Calculated properties

Compound  System  Theory  Remark  Arrhenius activation energy for molecular desorption (250 °C) [eV]  log10 of the pre-exponential for desorption of the adsorbed molecule without reaction, in s⁻¹, at 250 °C  log10 of the rate constant for non-dissociative desorption in s⁻¹ at 150 °C  log10 of the rate constant for non-dissociative desorption in s⁻¹ at 250 °C  log10 of the rate constant for non-dissociative desorption in s⁻¹ at 350 °C
hydroxylated m-ZrO₂(-111) surface (4.5 bridging OH/nm²)  tetrakis(dimethylamido)hafnium adsorbed on a full inhibitor layer of butanethiol (bound by BuSH + OH* → C4H9S* + H2O; 3.0 per nm²), 1.33 nm² cell  transition-state theory on r²SCAN+rVV10  not checked against measurements; with estimated vibrations  0.89  19.1  8.4  10.5  11.9